First-principles data

When a neutral Mo monovacancy (VMo) (14-fold site) in Hf5Mo5Ge6 [P321, no. 150] (32-site supercell, all Δμ = 0 relative to the elemental phases) is calculated with LDA (remark: doubtful: it includes the strain energy of another functional's geometry), the defect formation enthalpy ΔH_f is 0.95 eV.
We ran r2SCAN on a (10-11)-oriented surface of ZrMn6Ge6 [P6/mmm, no. 191] (7.7-Å-thick slab) and found that its total magnetic moment per atom is 1.27 Bohr magnetons per atom.
We ran PBEsol on the (110) surface of Hf4Pd [I4/mmm] (4.5 Å film) and found that its workfunction is 4.00 eV.
We ran r2SCAN on ZrTi3Pd4In2Sb2 [C2] and found that its reciprocal of the direction-averaged inverse hole effective mass is 0.861 m₀.
When a neutral B interstitial (B_{i}) in SrNiGa3 [I4mm, no. 107] (25-site supercell, all Δμ = 0 relative to the elemental phases) is calculated with r2SCAN, the defect formation enthalpy ΔH_f is 1.34 eV.
We ran MACE-MPA-0 (machine-learned potential) on Al2In4N5As [Cm, no. 8] and found that its formation energy per atom is -0.33 eV atom⁻¹.
We ran HSE06 on Sc3SnCN [P-3m1] and found that its D(E) averaged from about 0.4 eV below to about 0.4 eV above E_F is 0.289 states/eV per atom.
When Sc3Ni7P4 [C2/m] is calculated with LDA, the D(E) averaged from about 0.4 eV below to about 0.4 eV above E_F is 0.610 states/eV per atom.
We ran HSE06 on Li substituting for Zn (6-fold site) in YNiZn4 [P-6m2] (1 in 24) and found that its D(E) averaged from about 0.4 eV below to about 0.4 eV above E_F is 0.438 states/eV per atom.
We ran PBEsol on a (010)-oriented surface of Rh6CuAl5 [Cmmm, no. 65] (12.6-Å-thick slab) and found that its workfunction is 4.91 eV.
We ran HSE06 on SiSn [P2/m, no. 10] and found that its D(E) averaged from about 0.4 eV below to about 0.4 eV above E_F is 0.068 states/eV per atom.
When a neutral Sb-on-Au antisite (SbAu) in La2AuSb4 [P-4m2, no. 115] (28-site supercell, all Δμ = 0 relative to the elemental phases) is calculated with PET-OMat-S (machine-learned potential), the defect formation enthalpy ΔH_f is 1.19 eV.